Calculations on an O atom (neighbours In at 2.12 Å (which has 4 O), In at 2.18 Å (5 O), In at 2.27 Å (5 O); 2.49 Å from the defect) with the most spin in its sphere at an O vacancy (charge +1; the missing O was bonded to 3 In and 1 Ga; nearest metals In at 1.5 Å, In at 2.1 Å, In at 2.4 Å, Ga at 2.8 Å and In at 3.6 Å) in melt-quenched amorphous InGaZnO4 (quench rate 270 K/ps) with HSE06 on r²SCAN geometries (remark: a learned potential made the glass; this form is never the stable one in HSE06) yield a s-channel spin population in the atom's projector augmented-wave sphere of 0.012 electrons and a np↑ − np↓ within the atomic PAW sphere of 0.160 electrons.